Task: estimate the r2SCAN+rVV10 result for benzaldehyde adsorbed on hydroxylated monoclinic HfO2(-111), with 2.3 terminal OH and 2.3 bridging OH per nm² (coverage 0.76 per nm², intact).
Answer: shortest bond from adsorbate O to surface Hf 2.28 Å, largest change in C-C bond length on adsorption -0.026 Å, largest change in C-O bond length on adsorption 0.021 Å and largest change in C-H bond length on adsorption -0.010 Å